Computed values

With PET-OMat-S (machine-learned potential), we obtain for Pt6SiGe [Cm] an energy of mixing from Pt3Si and Pt3Ge in the C2/m structure of 3.083 meV/atom.